| crystal | case | theory | remark | base-10 logarithm of the reaction probability per incident gas molecule at 300 °C, if not blocked by the layer |
|---|---|---|---|---|
| MoOF₄(ads) → MoOF₃(ads) + F(ads) on Mo(110) at a F precoverage of 10.7 nm⁻² | 1.12 nm² of surface per periodic cell | harmonic transition-state theory on r2SCAN+rVV10//rev-vdW-DF2 | the same calculation in rev-vdW-DF2 missed its lab check on clean surfaces' barriers; the layer has a lower arrangement that the search missed; the layer rearranges into a higher form than its reference, and a lower one may exist; may be too fast, as any rise to the separated fragments isn't counted | 0.0 |
| reaction Ir(MeCp)(cod)* → Ir(cod)* + (MeCp)* on Ir(211) precovered with 5.5 H per nm² | 1.82 nm² cell, cod: 1,5-cyclooctadiene | harmonic transition-state theory on optB88-vdW//rev-vdW-DF2 | the same calculation in rev-vdW-DF2 missed its lab check on clean surfaces' barriers; any barrier to entering the layer is left out; may be too fast, as any rise to the separated fragments isn't counted | 0.0 |